First-principles data

When a surface Hf atom (bonded to 6 O, and to Cl of the adsorbate; 1.1 Å below the adsorbate-free surface's top heavy atom) beside reacted TiCl4 (split into Cl3Ti (on Hf and O) and Cl (on Hf)) on bare monoclinic HfO2(001) (coverage 0.95 per nm²) is calculated with HSE06 ΔSCF on r²SCAN+rVV10 geometries (remark: its lab check passed, but had no case like this; the surface is metastable, as it has a lower form; its calibration, in a metal, may not carry over; other products may be lower; less sure for a transition metal in a compound), the binding energy Eb of the hafnium 4f7/2 level with respect to the vacuum level of the surface without adsorbates (calibrated to one measured line) is 21.94 eV.